First-principles data

Formula; Symmetry; Case; Method; Remark; Result
ordered Cs1.5Rb0.5Te; P-4m2; +1.5% biaxial strain in the (001) plane, other dimensions held; vdW-DF3-opt1; -; "energy difference ΔE with respect to the unstrained lattice 2.081 meV atom⁻¹; mean in-plane stress (negative in compression) 0.398 GPa"
LaYAgAl; P4mm; -; GGA-PBEsol; without LO-TO splitting; highest-frequency Γ mode without LO–TO splitting 229 cm^-1
ordered AlP0.5Sb0.5; R3m; -; r2SCAN+SOC; -; E_form -0.42 eV per atom
Nb2Pd2LiAg; Amm2; -; r2SCAN+D3(BJ)-ATM; -; E_form 0.03 eV per atom